Calculated properties

Q: What does PBEsol give for tetragonal HfGeSi2O8 (I-4m2, #119)?
A: The lowest optical phonon frequency at Γ (imaginary shown as negative) is -68.57 cm^-1.

Task: estimate the MACE-MPA-0 (machine-learned potential) result for monoclinic Y2HfGeO7 (Cm, #8).
Answer: lowest optical phonon frequency at Γ (imaginary shown as negative) 93.93 cm^-1

Q: What does PET-MAD-S 1.6 (machine-learned potential) give for tetragonal RbMg2AsS (I-4m2, #119)?
A: The lowest optical phonon frequency at Γ (imaginary shown as negative) is 45.16 cm^-1.

Task: estimate the MACE-MPA-0 (machine-learned potential) result for cubic strontium lead titanium oxide (SrPbTi2O6) (Fm-3m, #225).
Answer: lowest optical phonon frequency at Γ (imaginary shown as negative) -151.4 cm^-1

Q: What does MACE-MPA-0 (machine-learned potential) give for tetragonal Fe2MnNi intermetallic (P4/mmm, #123)?
A: The lowest optical phonon frequency at Γ (imaginary shown as negative) is 58.62 cm^-1.

Q: What does PBE+D3(BJ) give for CaH2O2 (P-3m1) (+3% biaxial strain in the (0001) plane)?
A: The lowest optical phonon frequency at Γ (imaginary shown as negative) is 235.8 cm^-1, the one-third of the trace of the high-frequency dielectric tensor is 2.707, the directionally averaged long-wavelength refractive index is 1.645 and the Δn (ne − no) is -0.084.
In the lab, unstrained CaH2O2 (portlandite, P-3m1) shows a refractive index of 1.575 (at 589 nm) and a size of the birefringence of 0.029 (optically negative).

Task: estimate the MACE-MPA-0+D3(BJ) (machine-learned potential) result for trigonal Cd3Mg3SSe5 (P3m1, #156).
Answer: lowest optical phonon frequency at Γ (imaginary shown as negative) 22.04 cm^-1

Task: estimate the PBE result for trigonal In3P2As (P3m1, #156) (+1.5% biaxial strain in the (0001) plane).
Answer: lowest optical phonon frequency at Γ (imaginary shown as negative) 38.18 cm^-1

Task: estimate the PBE+U result for monoclinic NaNiO2.
Answer: lowest optical phonon frequency at Γ (imaginary shown as negative) 188.9 cm^-1

Task: estimate the PW91 result for Mg2CdZnO4 (P4/mmm) (-1% biaxial strain in the (100) plane).
Answer: lowest optical phonon frequency at Γ (imaginary shown as negative) 108.6 cm^-1

Q: What does PW91 give for L12 Pt3Fe?
A: The lowest optical phonon frequency at Γ (imaginary shown as negative) is 96.27 cm^-1.

Task: estimate the PBEsol result for 3C-SiC (F-43m, #216) (+0.5% biaxial strain in the (001) plane).
Answer: lowest optical phonon frequency at Γ (imaginary shown as negative) 779.8 cm^-1